Computed values

compound & space group & functional & result & observed \\
\hline
YScS3 & Pnma & r²SCAN & modulus of rigidity 38.8 GPa; elastic modulus 100 GPa; lateral contraction ratio ν 0.29; mass density 3.59 g/cm3; B 78.6 GPa; universal anisotropy factor A_U 0.59 & YScS3 (orthorhombic, Pna21): density 3.63 g/cm³ (single crystal, X-ray density) \\
MgHf2Ag & P4mm & r²SCAN & reflectivity at 450 nm 59 %; reflectivity at 550 nm 59 %; reflectivity at 633 nm 58 %; reflectivity at 650 nm 59 % & - \\
RhZnSr₃O₆ & R-3c & r²SCAN & imaginary part of the dielectric constant due to interband transitions at 3 eV 0.23; imaginary part of the dielectric constant due to interband transitions at 5 eV 5.7 & - \\
rock-salt SnTe & Fm-3m & r2SCAN+rVV10 & reflectivity at 450 nm 74 %; reflectivity at 550 nm 72 %; reflectivity at 633 nm 80 %; reflectivity at 650 nm 79 % & - \\